Relaxed structures from a DFT study of a regular Si-O bond near the interface of amorphous SiO2 on β-Ga2O3(-201)

They can include metastable forms and reference structures, such as a clean host or a free molecule. Learned potentials proposed many of the starting structures, and made any amorphous part.

A reaction's end (Ga60H2O156Si33), relaxed in r2SCAN:
251
Lattice="10.5862 0 0 0.3246 10.5813 0 0 0 27.0751" pbc="T T T"
Ga 4.078 6.849 0.303
Ga 7.974 0.615 0.372
Ga 10.246 2.91 0.642
Ga 1.742 4.782 0.691
O 9.765 1.126 0.831
O 3.494 5.182 0.854
O 5.804 7.195 0.893
O 8.03 9.416 0.891
O 8.952 6.561 1.045
O 1.407 3.049 1.125
O 2.047 0.354 1.218
Ga 6.356 8.86 1.318
O 10.745 8.908 1.258
O 6.923 1.663 1.409
O 3.013 8.023 1.371
O 4.098 2.399 1.476
O 6.278 4.496 1.455
O 5.115 10.134 1.513
O 9.052 3.883 1.569
O 0.813 6.002 1.68
Ga 4.543 4.107 2.219
Ga 0.137 0.098 2.275
Ga 5.299 1.232 2.339
Ga 7.426 3.259 2.306
Ga 6.568 6.125 2.323
Ga 9.018 8.476 2.264
Ga 2.459 2.114 2.41
Ga 1.462 7.566 2.427
Ga 3.509 9.627 2.412
Ga 9.676 5.482 2.534
O 7.185 8.013 2.968
O 0.774 1.54 3.315
O 1.693 9.332 3.323
O 9.509 10.071 3.257
O 2.967 3.693 3.407
O 7.939 5.33 3.445
O 5.066 5.696 3.385
O 10.027 7.305 3.41
O 3.474 0.761 3.457
O 5.768 2.893 3.455
O 6.351 0.113 3.629
O 8.518 2.294 3.65
O 10.705 4.397 3.727
O 4.525 8.554 3.666
O 2.306 6.551 3.781
Ga 8.018 0.621 4.165
Ga 10.213 2.7 4.199
Ga 1.83 4.835 4.236
Ga 4.031 6.889 4.261
Ga 6.182 9.057 4.256
Ga 1.526 9.441 5.221
Ga 3.398 0.956 5.303
Ga 5.577 3.102 5.263
Ga 7.757 5.245 5.289
Ga 9.92 7.34 5.28
O 1.014 7.789 5.848
O 3.201 9.857 5.842
O 5.081 1.427 5.871
O 7.268 3.572 5.862
O 9.447 5.669 5.887
O 0.036 0.06 6
O 7.874 0.736 6.042
O 6.563 6.44 6.009
O 8.707 8.533 5.978
O 2.241 2.164 6.071
O 10.077 2.832 6.069
O 4.42 4.278 6.072
O 1.663 4.935 6.096
O 3.833 7.049 6.101
O 5.999 9.185 6.077
Ga 9.374 10.06 7.026
Ga 6.082 0.38 7.116
Ga 0.684 1.58 7.077
Ga 8.287 2.479 7.067
Ga 2.879 3.689 7.113
Ga 10.493 4.565 7.102
Ga 5.037 5.812 7.095
Ga 2.067 6.686 7.078
Ga 7.184 7.944 7.094
Ga 4.218 8.82 7.112
O 9.486 1.238 8.076
O 1.089 3.334 8.15
O 3.26 5.434 8.112
O 0.523 6.1 8.124
O 5.433 7.569 8.086
O 2.669 8.218 8.106
O 7.602 9.697 8.07
O 4.843 10.373 8.111
O 6.765 1.895 8.166
O 8.938 3.966 8.167
O 10.395 8.974 8.238
O 1.689 0.509 8.313
O 6.084 4.742 8.309
O 8.233 6.838 8.282
O 3.906 2.632 8.368
Ga 9.925 7.301 8.819
Ga 1.498 9.413 8.848
Ga 7.762 5.17 8.9
Ga 3.365 0.964 8.966
Ga 5.584 3.085 8.957
Ga 9.329 1.37 9.918
Ga 5.249 7.701 9.947
Ga 7.409 9.85 9.937
Ga 0.935 3.452 10.025
Ga 3.108 5.554 9.965
O 6.973 8.122 10.396
O 9.132 10.277 10.395
O 4.803 5.997 10.459
O 0.395 1.798 10.573
O 2.614 3.906 10.604
O 2.007 6.8 10.75
O 9.802 7.337 10.673
O 4.163 8.95 10.669
O 1.3 9.454 10.683
O 5.955 0.396 10.803
O 3.132 1.172 10.779
O 5.597 3.264 10.813
O 7.642 5.228 10.774
O 10.338 4.604 10.918
O 8.298 2.317 11.252
Ga 7.961 7.069 11.595
Ga 10.203 9.201 11.593
Ga 0.475 6.209 11.68
Ga 2.674 8.397 11.732
Ga 5.726 4.952 11.787
Ga 1.471 0.726 11.891
Ga 4.646 10.479 11.944
Ga 6.406 1.868 11.961
Ga 3.531 2.825 11.995
Ga 8.753 4.164 11.976
O 8.632 8.678 12.455
O 10.365 0.192 12.635
O 6.354 6.503 12.618
O 2.921 10.03 12.682
O 4.746 1.615 12.778
O 4.188 4.444 12.82
O 0.683 7.892 12.815
Ga 9.109 1.435 12.916
O 1.915 2.333 12.917
O 8.959 5.982 12.934
O 1.402 5.187 13.003
O 3.636 7.312 12.99
O 6.97 3.723 13.148
O 5.679 9.404 13.171
O 7.461 0.778 13.332
O 9.671 3.13 13.338
Ga 7.459 9.545 13.526
Ga 3.083 5.708 13.568
Ga 0.829 3.565 13.724
Ga 5.368 7.664 13.706
Si 8.395 6.612 14.406
Si 0.539 7.924 14.449
O 7.359 7.882 14.516
Si 6.975 3.904 14.804
O 0.858 9.422 14.926
O 9.755 7.271 15.032
O 7.782 5.289 15.15
O 1.639 6.902 15.054
O 0.72 4.22 15.435
O 4.809 7.269 15.394
O 7.643 2.591 15.5
O 5.48 4.006 15.459
O 9.237 0.427 15.591
O 3.121 5.188 15.599
Si 1.485 5.53 15.929
Si 0.472 10.488 16.069
O 1.122 1.202 16.25
Si 8.091 1.309 16.369
O 3.222 2.84 16.418
Si 4.165 4.145 16.365
Si 4.835 8.085 16.742
O 3.885 9.426 16.809
O 6.839 0.406 16.876
O 6.363 8.537 17.121
Si 2.088 2.054 17.265
O 0.95 5.955 17.368
O 0.505 9.614 17.419
O 8.903 1.762 17.683
O 4.479 4.665 17.869
O 4.233 7.22 17.995
Si 6.731 9.846 17.983
O 2.97 1.088 18.185
O 8.049 4.168 18.168
O 1.263 2.997 18.301
Si 3.785 10.153 18.268
Si 10.755 6.298 18.747
O 9.132 6.441 18.684
Si 8.428 2.754 18.847
Si 4.853 5.972 18.792
O 6.458 6.181 18.799
O 5.34 10.19 18.803
Si 0.982 9.248 18.922
O 7.976 9.572 18.998
Si 7.877 5.496 19.083
O 2.573 9.474 19.131
O 0.731 7.698 19.271
O 7.064 2.197 19.535
H 4.465 3 19.48
Si 0.606 3.478 19.714
O 0.537 5.094 19.747
O 9.692 2.875 19.844
O 10.536 10.132 19.824
H 4.218 2.987 20.177
O 4.281 5.942 20.308
Si 8.987 9.826 20.251
O 7.875 5.006 20.625
Si 6.921 1.574 21.037
O 1.408 3.054 21.031
O 8.085 0.473 21.108
O 5.466 0.909 21.278
O 9.083 8.578 21.284
O 3.292 10.305 21.728
Si 4.364 5.615 21.914
Si 7.275 4.379 21.999
O 7.304 2.761 22.059
O 5.71 4.749 22.14
Si 4.125 0.822 22.181
O 3.509 2.295 22.266
Si 2.306 3.35 22.34
O 3.007 4.806 22.308
O 0.857 8.816 22.533
Si 9.793 8.681 22.748
Si 2.138 9.8 22.82
O 4.481 6.889 22.915
O 8.244 4.94 23.154
O 1.167 0.609 23.303
O 9.244 10.03 23.481
O 9.28 7.372 23.556
O 4.581 0.476 23.69
O 1.406 3.131 23.699
O 3.039 9.203 24.018
Si 8.24 6.239 24.119
O 6.697 6.64 24.244
Si 0.886 1.751 24.387
Si 5.182 7.168 24.387
O 9.894 1.619 24.737
O 5.485 8.742 24.706
Si 4.381 9.89 24.656
Si 8.964 0.259 24.88
O 8.7 5.82 25.593
O 4.24 6.639 25.575
O 7.646 0.739 25.652
O 1.641 1.466 25.81
O 9.89 9.706 25.893
O 4.048 10.503 26.118
O 10.804 7.246 26.296
O 1.769 9.41 26.315
Si 2.227 0.201 26.661
O 10.693 4.648 26.702
Si 0.345 8.798 26.681
Si 9.77 6.057 26.757

A reaction's end (Ga60H2O156Si33), relaxed in r2SCAN:
251
Lattice="10.5862 0 0 0.3246 10.5813 0 0 0 27.0751" pbc="T T T"
Ga 4.097 6.843 0.311
Ga 7.995 0.598 0.378
Ga 10.262 2.896 0.652
Ga 1.761 4.767 0.698
O 9.783 1.113 0.845
O 3.514 5.168 0.847
O 5.823 7.179 0.905
O 8.049 9.398 0.895
O 1.426 3.031 1.125
O 8.971 6.552 1.065
O 2.07 0.334 1.226
Ga 6.376 8.845 1.33
O 10.767 8.891 1.27
O 6.94 1.645 1.414
O 3.031 8.004 1.389
O 4.115 2.381 1.481
O 6.294 4.479 1.463
O 5.132 10.115 1.526
O 9.066 3.869 1.578
O 0.83 5.983 1.691
Ga 4.558 4.091 2.221
Ga 0.151 0.079 2.285
Ga 5.316 1.215 2.346
Ga 7.441 3.24 2.312
Ga 6.582 6.108 2.333
Ga 9.035 8.454 2.269
Ga 2.474 2.095 2.413
Ga 1.477 7.548 2.44
Ga 3.525 9.61 2.426
Ga 9.691 5.464 2.549
O 7.202 7.997 2.979
O 0.789 1.523 3.321
O 1.707 9.315 3.336
O 9.523 10.051 3.264
O 2.98 3.678 3.407
O 5.078 5.678 3.391
O 10.043 7.286 3.422
O 3.487 0.744 3.466
O 5.781 2.874 3.462
O 7.951 5.313 3.455
O 6.364 0.096 3.639
O 8.531 2.275 3.657
O 10.718 4.377 3.737
O 4.539 8.536 3.679
O 2.319 6.532 3.794
Ga 8.032 0.601 4.173
Ga 10.226 2.68 4.207
Ga 1.844 4.815 4.244
Ga 4.045 6.87 4.271
Ga 6.198 9.04 4.265
Ga 1.532 9.421 5.231
Ga 3.403 0.935 5.311
Ga 5.583 3.08 5.269
Ga 7.763 5.224 5.299
Ga 9.926 7.32 5.29
O 5.086 1.406 5.879
O 7.272 3.551 5.87
O 9.453 5.648 5.895
O 1.019 7.769 5.859
O 3.207 9.837 5.851
O 0.039 0.039 6.007
O 6.566 6.417 6.016
O 8.711 8.511 5.986
O 7.878 0.715 6.05
O 2.244 2.143 6.077
O 10.082 2.811 6.076
O 4.424 4.256 6.079
O 1.668 4.913 6.104
O 3.838 7.027 6.11
O 6.005 9.163 6.086
Ga 9.377 10.039 7.034
Ga 6.086 0.358 7.124
Ga 0.686 1.559 7.084
Ga 8.289 2.457 7.074
Ga 2.883 3.666 7.12
Ga 10.496 4.542 7.11
Ga 5.04 5.789 7.103
Ga 2.072 6.664 7.087
Ga 7.187 7.921 7.102
Ga 4.222 8.796 7.12
O 9.486 1.216 8.083
O 3.262 5.41 8.121
O 0.527 6.077 8.133
O 5.434 7.544 8.094
O 2.672 8.196 8.114
O 7.605 9.674 8.077
O 4.847 10.349 8.118
O 6.768 1.873 8.178
O 1.089 3.309 8.156
O 8.939 3.944 8.174
O 10.397 8.951 8.244
O 1.69 0.486 8.317
O 6.086 4.72 8.32
O 8.234 6.813 8.288
O 3.909 2.608 8.373
Ga 9.925 7.278 8.823
Ga 7.764 5.146 8.911
Ga 1.5 9.391 8.854
Ga 3.368 0.939 8.968
Ga 5.585 3.063 8.968
Ga 9.317 1.347 9.924
Ga 7.404 9.82 9.943
Ga 0.927 3.424 10.031
Ga 3.101 5.525 9.974
Ga 5.243 7.669 9.954
O 6.967 8.092 10.399
O 9.127 10.252 10.401
O 4.793 5.968 10.474
O 0.384 1.77 10.58
O 2.61 3.872 10.603
O 9.795 7.314 10.677
O 4.156 8.917 10.676
O 1.295 9.434 10.688
O 5.95 0.366 10.81
O 3.13 1.137 10.78
O 5.587 3.24 10.826
O 7.634 5.205 10.784
O 2.001 6.773 10.761
O 10.318 4.576 10.907
O 8.284 2.288 11.26
Ga 7.948 7.042 11.604
Ga 10.193 9.174 11.596
Ga 0.458 6.179 11.676
Ga 2.67 8.367 11.741
Ga 5.711 4.925 11.81
Ga 1.463 0.685 11.883
Ga 4.636 10.451 11.947
Ga 6.399 1.837 11.965
Ga 3.526 2.796 11.998
Ga 8.741 4.136 11.981
O 8.616 8.657 12.455
O 6.341 6.479 12.631
O 10.36 0.156 12.651
O 2.913 9.998 12.687
O 4.741 1.587 12.782
O 4.168 4.416 12.838
O 0.664 7.879 12.816
Ga 9.103 1.399 12.933
O 1.915 2.282 12.908
O 8.955 5.966 12.944
O 1.393 5.123 12.96
O 3.62 7.287 13.018
O 6.96 3.714 13.163
O 5.663 9.376 13.172
O 7.451 0.754 13.346
O 9.66 3.099 13.335
Ga 7.44 9.523 13.524
Ga 3.046 5.681 13.571
Ga 0.827 3.512 13.699
Ga 5.355 7.639 13.725
Si 8.382 6.603 14.412
Si 0.518 7.891 14.447
O 7.339 7.866 14.514
Si 6.974 3.899 14.819
O 1.571 6.775 14.966
O 9.722 7.29 15.045
O 0.894 9.357 14.993
O 7.789 5.279 15.163
O 0.748 4.118 15.422
O 4.835 7.272 15.433
O 7.643 2.584 15.51
O 5.49 4.026 15.49
O 9.3 0.472 15.56
O 3.117 5.188 15.652
Si 1.46 5.451 15.921
Si 0.501 10.483 16.087
O 1.215 1.143 16.289
Si 8.132 1.309 16.365
O 3.256 2.83 16.423
Si 4.177 4.149 16.403
H 2.182 8.127 16.711
Si 4.938 8.091 16.776
O 4.059 9.483 16.821
O 6.909 0.373 16.878
O 6.475 8.498 17.16
Si 2.157 2.029 17.297
O 0.852 5.872 17.33
H 2.287 7.693 17.292
O 0.426 9.678 17.474
O 8.938 1.768 17.68
O 4.478 4.653 17.92
O 4.332 7.242 18.041
Si 6.822 9.825 18.008
O 3.096 1.122 18.23
O 8.098 4.168 18.194
O 1.308 2.965 18.321
Si 3.888 10.176 18.287
Si 10.76 6.287 18.744
O 9.143 6.458 18.74
Si 4.885 5.959 18.829
O 5.438 10.168 18.847
Si 8.463 2.743 18.858
O 6.487 6.142 18.859
Si 1.024 9.252 18.918
O 8.074 9.573 19.014
Si 7.913 5.479 19.13
O 2.62 9.498 19.079
O 0.792 7.683 19.22
O 7.102 2.186 19.553
Si 0.637 3.47 19.72
O 0.566 5.087 19.739
O 9.73 2.853 19.851
O 10.623 10.102 19.902
O 4.288 5.922 20.334
Si 9.059 9.816 20.286
O 7.931 4.975 20.665
O 8.144 0.467 21.128
Si 6.966 1.554 21.053
O 1.421 3.071 21.052
O 5.515 0.879 21.287
O 9.122 8.558 21.31
O 3.331 10.283 21.725
Si 4.395 5.606 21.939
Si 7.308 4.356 22.031
O 7.329 2.738 22.085
Si 4.156 0.818 22.165
O 3.559 2.3 22.169
O 5.744 4.741 22.151
Si 2.353 3.341 22.339
O 3.043 4.801 22.35
O 0.899 8.783 22.554
Si 9.836 8.654 22.771
Si 2.176 9.781 22.82
O 4.517 6.891 22.922
O 8.266 4.913 23.196
O 1.197 0.591 23.289
O 9.288 10.005 23.501
O 9.323 7.343 23.577
O 4.567 0.518 23.699
O 1.482 3.097 23.712
O 3.075 9.2 24.027
Si 8.268 6.225 24.142
O 6.73 6.646 24.253
Si 0.931 1.724 24.387
Si 5.22 7.188 24.389
O 9.938 1.606 24.737
O 5.534 8.767 24.668
Si 4.413 9.901 24.654
Si 9.006 0.248 24.89
O 8.71 5.812 25.622
O 4.276 6.678 25.583
O 7.685 0.731 25.657
O 1.678 1.426 25.81
O 9.933 9.704 25.912
O 4.088 10.478 26.132
O 0.237 7.23 26.31
O 1.81 9.373 26.331
Si 2.262 0.17 26.671
O 10.709 4.634 26.713
Si 0.377 8.781 26.695
Si 9.79 6.044 26.777

A reaction's end (Ga60H2O156Si33), relaxed in r2SCAN:
251
Lattice="10.5862 0 0 0.3246 10.5813 0 0 0 27.0751" pbc="T T T"
Ga 4.103 6.856 0.297
Ga 7.998 0.595 0.388
Ga 10.267 2.897 0.647
Ga 1.763 4.775 0.678
O 9.788 1.113 0.842
O 3.52 5.176 0.82
O 5.831 7.18 0.898
O 8.059 9.396 0.906
O 1.435 3.037 1.103
O 8.975 6.554 1.077
O 2.068 0.344 1.217
Ga 6.384 8.843 1.331
O 10.773 8.888 1.272
O 6.949 1.649 1.418
O 3.04 8.009 1.385
O 4.127 2.385 1.473
O 6.306 4.48 1.458
O 5.142 10.118 1.517
O 9.077 3.869 1.58
O 0.842 5.983 1.687
Ga 4.566 4.097 2.209
Ga 0.164 0.079 2.282
Ga 5.324 1.217 2.344
Ga 7.451 3.243 2.317
Ga 6.597 6.108 2.327
Ga 9.047 8.45 2.276
Ga 2.483 2.1 2.398
Ga 1.489 7.548 2.436
Ga 3.537 9.612 2.419
Ga 9.706 5.461 2.551
O 7.214 7.99 2.979
O 0.804 1.527 3.309
O 1.725 9.315 3.334
O 9.541 10.048 3.264
O 2.99 3.683 3.39
O 5.087 5.68 3.379
O 10.062 7.282 3.426
O 3.502 0.747 3.457
O 5.794 2.874 3.459
O 7.965 5.306 3.454
O 6.38 0.092 3.633
O 8.548 2.271 3.655
O 0.148 4.375 3.736
O 4.554 8.538 3.674
O 2.333 6.533 3.791
Ga 8.049 0.597 4.17
Ga 10.243 2.677 4.205
Ga 1.86 4.815 4.24
Ga 4.059 6.872 4.265
Ga 6.213 9.037 4.263
Ga 1.565 9.411 5.231
Ga 3.433 0.927 5.304
Ga 5.614 3.07 5.269
Ga 7.794 5.213 5.298
Ga 9.961 7.307 5.294
O 3.241 9.828 5.849
O 5.117 1.393 5.873
O 7.306 3.538 5.865
O 9.484 5.636 5.897
O 1.054 7.759 5.863
O 0.076 0.028 6.009
O 7.917 0.698 6.046
O 6.603 6.411 6.016
O 8.75 8.499 5.99
O 2.276 2.132 6.077
O 10.113 2.796 6.074
O 4.455 4.247 6.073
O 1.698 4.904 6.102
O 3.869 7.022 6.107
O 6.04 9.156 6.084
Ga 9.419 10.024 7.036
Ga 6.123 0.341 7.116
Ga 0.722 1.545 7.087
Ga 8.331 2.44 7.068
Ga 2.914 3.658 7.115
Ga 10.531 4.53 7.11
Ga 5.073 5.782 7.096
Ga 2.106 6.656 7.092
Ga 7.227 7.911 7.101
Ga 4.255 8.79 7.121
O 9.526 1.199 8.09
O 3.298 5.4 8.115
O 0.564 6.065 8.137
O 5.474 7.541 8.089
O 2.711 8.185 8.123
O 7.648 9.66 8.075
O 4.883 10.339 8.121
O 6.808 1.852 8.153
O 1.122 3.295 8.154
O 8.977 3.929 8.168
O 1.727 0.47 8.324
O 6.128 4.709 8.298
O 8.28 6.807 8.296
O 10.442 8.939 8.253
O 3.946 2.599 8.364
Ga 9.972 7.267 8.839
Ga 5.633 3.045 8.931
Ga 7.804 5.134 8.895
Ga 1.541 9.376 8.88
Ga 3.403 0.934 8.965
Ga 9.383 1.313 9.937
Ga 5.286 7.663 9.949
Ga 7.464 9.8 9.939
Ga 0.964 3.411 10.032
Ga 3.149 5.505 9.971
O 4.851 5.953 10.441
O 7.014 8.077 10.402
O 9.184 10.221 10.415
O 0.448 1.749 10.588
O 2.647 3.854 10.59
O 9.86 7.305 10.698
O 4.2 8.886 10.713
O 1.341 9.404 10.715
O 6.004 0.337 10.801
O 3.172 1.124 10.783
O 5.697 3.204 10.775
O 7.692 5.189 10.769
O 2.065 6.742 10.794
O 10.377 4.573 10.916
O 8.362 2.266 11.268
Ga 8.012 7.022 11.585
Ga 10.25 9.157 11.632
Ga 5.798 4.891 11.736
Ga 0.519 6.164 11.714
Ga 2.706 8.342 11.792
Ga 1.508 0.689 11.928
Ga 6.462 1.816 11.941
Ga 4.686 10.436 11.937
Ga 3.566 2.755 11.976
Ga 8.81 4.118 11.985
O 8.668 8.627 12.476
O 6.388 6.447 12.605
O 10.404 0.151 12.67
O 4.256 4.36 12.714
O 2.969 9.995 12.704
O 4.803 1.566 12.759
O 1.962 2.302 12.941
O 9.005 5.948 12.93
O 0.793 7.837 12.872
Ga 9.157 1.409 12.956
O 1.425 5.142 13.04
O 7.052 3.688 13.134
O 3.668 7.246 13.071
O 5.708 9.374 13.184
O 7.506 0.734 13.334
O 9.751 3.099 13.347
Ga 3.136 5.569 13.511
Ga 7.493 9.512 13.529
Ga 5.42 7.629 13.668
Ga 0.896 3.531 13.812
Si 8.422 6.602 14.387
O 7.317 7.829 14.512
Si 0.621 7.874 14.517
Si 7.098 3.845 14.792
O 9.729 7.376 14.953
O 0.967 9.387 14.96
O 7.828 5.274 15.136
O 3.653 5.305 15.318
O 1.588 6.819 15.281
O 7.867 2.563 15.422
O 0.85 4.177 15.518
H 4.193 6.421 15.482
O 4.805 7.362 15.477
O 9.308 0.409 15.619
O 5.673 3.767 15.559
Si 0.562 10.505 16.042
O 1.186 1.246 16.168
O 3.201 2.964 16.325
Si 4.29 4.148 16.287
Si 1.184 5.555 16.282
Si 8.176 1.315 16.38
O 6.893 0.429 16.86
Si 4.82 8.16 16.881
O 3.868 9.476 16.863
Si 2.094 2.157 17.191
O 10.499 6.048 17.179
O 6.354 8.583 17.179
H 2.231 5.405 17.287
O 0.558 9.732 17.439
O 8.884 1.847 17.719
O 4.544 4.665 17.822
O 4.187 7.221 18.044
Si 6.75 9.922 18.001
O 3.009 1.213 18.123
O 1.22 3.015 18.259
O 8.042 4.295 18.282
Si 3.781 10.278 18.29
Si 10.481 6.402 18.749
Si 4.788 5.934 18.823
O 5.349 10.295 18.793
Si 8.399 2.836 18.887
O 6.365 6.237 18.922
Si 1 9.291 18.918
O 7.978 9.629 19.018
O 0.757 7.712 19.111
O 8.932 6.638 19.151
O 2.58 9.588 19.161
Si 7.758 5.55 19.281
O 7.05 2.25 19.591
O 0.511 5.172 19.591
Si 0.576 3.561 19.654
O 9.676 2.944 19.865
O 10.541 10.116 19.858
O 4.206 5.817 20.334
Si 8.988 9.841 20.281
O 7.7 4.94 20.764
O 1.37 3.191 20.99
O 8.087 0.492 21.132
Si 6.899 1.569 21.07
O 5.444 0.886 21.271
O 9.065 8.589 21.307
O 3.276 10.301 21.721
Si 4.304 5.596 21.965
Si 4.08 0.858 22.146
O 3.468 2.334 22.102
Si 7.164 4.314 22.148
O 7.219 2.7 22.171
Si 2.265 3.378 22.312
O 5.6 4.687 22.295
O 2.935 4.844 22.404
O 0.855 8.78 22.533
Si 9.791 8.649 22.761
Si 2.122 9.79 22.808
O 4.471 6.925 22.886
O 1.118 0.591 23.264
O 8.173 4.873 23.27
O 9.292 7.315 23.541
O 9.243 9.987 23.512
O 4.472 0.596 23.693
O 1.396 3.093 23.677
O 3.023 9.231 24.023
Si 8.225 6.231 24.149
O 6.699 6.697 24.232
Si 5.186 7.239 24.347
Si 0.875 1.72 24.371
O 5.503 8.825 24.58
Si 4.368 9.944 24.628
O 9.888 1.6 24.744
Si 8.968 0.235 24.898
O 8.671 5.854 25.639
O 4.262 6.744 25.562
O 7.65 0.707 25.672
O 1.648 1.421 25.781
O 9.919 9.7 25.916
O 4.07 10.489 26.124
O 0.228 7.232 26.307
O 1.799 9.377 26.333
Si 2.244 0.179 26.66
O 10.694 4.643 26.703
Si 0.369 8.781 26.696
Si 9.776 6.052 26.776
